First-principles data

Nb1 Pt2 V1 in Cmmm, orthorhombic by DFT (r2SCAN) => Fermi-level DOS including spin-orbit effects 0.61 per eV per atom, cohesion energy calculated with SO coupling 5.96 eV per atom